Simulation summary

formula  space group  case  functional  resistivity at 600 K by DMFT [μΩ cm]  Seebeck coefficient at 600 K by DMFT [μV/K]
cubic Ho<sub>7</sub>FeNi<sub>8</sub>Sb<sub>8</sub>  F-43m, #216  double counting: fixed, bands: r2scan, kelvin: 600  r2SCAN+DMFT at 600 K with a fixed double counting, paramagnetic, with an assumed rate for phonons  1279  53